[r2SCAN meta-GGA] Hf6C3O2 (No. 12) (remark: doubtful: two programs disagree under PBEsol): formation energy from the elements = -1.67 eV/atom